DFT results

Laves phase KBi2, Bi-site Sb, 1-in-16 replacement / r²SCAN / ⟨d⟩ from the doped site to its 6 NNs: 3.324 angstrom / change in average atomic volume: -0.639 %
hunchunite (Au2Pb), Au-site In, 1-in-16 replacement / GGA-PBE (remark: doubtful) / ⟨d⟩ from the doped site to its 6 NNs: 2.851 angstrom
Fe4N (Pm-3m), O substituting for N, 25% O / GGA-PBEsol / ⟨d⟩ from the doped site to its 6 NNs: 1.895 angstrom
perovskite KNiF3, Ni-site Bi, 1-in-6 replacement / GGA-PBE / ⟨d⟩ from the doped site to its 6 NNs: 2.273 angstrom / change in average atomic volume: 9.223 %